Computed values

HSE06 hybrid DFT predicts that an added Sn atom (bonded to 5 O at 1.98 to 2.28 Å and 1 F at 2.10 Å; 4.1 Å into the amorphous InGaZnO4 from the interface) at Sn on Ga's site with added F (charge 0; 5.0 Å into the amorphous InGaZnO4 from the interface) in a stack of bilayer model 2 of a-SiO₂ on top of a-InGaZnO₄ (remark: one small model of the interface) has a net charge on Sn from ground-state IAO population analysis of 1.79 e.